Simulation summary

| crystal | space group | functional | result |
|---|---|---|---|
| orthorhombic Y3CuAu3 | #44 | r²SCAN | Bader partial charge averaged over Y sites 1.75 e; Bader partial charge averaged over Cu sites -0.57 e; Bader partial charge averaged over Au sites -1.56 e |
| tetragonal Sc4Au5Al | #123 | r²SCAN | Bader partial charge averaged over Sc sites 1.66 e; Bader partial charge averaged over Au sites -1.61 e; Bader partial charge averaged over Al sites 1.44 e |
| tetragonal CrRu4Ga3 | #139 | r²SCAN | Bader partial charge averaged over Cr sites 0.95 e; Bader partial charge averaged over Ru sites -0.60 e; Bader partial charge averaged over Ga sites 0.49 e |
| tetragonal Ba2MgO2Cl2 | #139 | r²SCAN | Bader partial charge averaged over Ba sites 1.54 e; Bader partial charge averaged over Mg sites 1.74 e; Bader partial charge averaged over O sites -1.57 e; Bader partial charge averaged over Cl sites -0.84 e |